rhombohedral MgGe2 (space group R-3m, rhombohedral) / TM / ΔH_f -0.1 eV per atom
trigonal TiSnS2Te2 (space group P3m1, trigonal) / rVV10 (remark: without LO-TO splitting) / highest-frequency Γ mode without LO–TO splitting 310 cm-1
hexagonal VTe2 (space group P63mc, hexagonal) / r2SCAN+D3(BJ) / ΔH_f -0.4 eV per atom
CaF2-type NiSi2, [110]–[001] shear strain: +2.25% / DFT-PBEsol / lowest zone-centre optic mode frequency (negative when imaginary) 300.6 cm-1